DFT results

- BaCaSn (Pnma): GLLB-SC calculated bandgap 0.87 eV
- Pt$_{8}$AgAu (P2/m): HSE06 calculated bandgap 0.00 eV
- HgMoO$_{4}$ (C2/c), +2.4% uniaxial strain along [100]: r²SCAN0 calculated bandgap 4.41 eV
- AgAuBi$_{2}$O$_{4}$ (C2/m): PBEsol calculated bandgap 0.87 eV
- LiNbO2 (P63/mmc), +2.4% biaxial strain in the (11-20) plane: r²SCANh calculated bandgap 2.15 eV
- ScCoC$_{2}$ (Amm2): r²SCAN+rVV10 calculated bandgap 0.00 eV
- CaCo3B (Pm-3m): r2SCAN calculated bandgap 0.00 eV
- ordered Zr$_{0.25}$Ti$_{0.75}$Si (Pm): WC calculated bandgap 0.00 eV
- Sr$_{2}$Zn$_{3}$Ge (R-3m): PBEsol calculated bandgap 0.00 eV
- hcp V (P63/mmc): r2SCAN calculated bandgap 0.00 eV [measured: V (phase not stated): band gap 0 eV (metallic, no gap)]
- TiCuPtAl (F-43m): HSE06 calculated bandgap 0.00 eV
- LaScPt$_{2}$Zn (I-4m2), +3% biaxial strain in the (001) plane: r2SCAN calculated bandgap 0.00 eV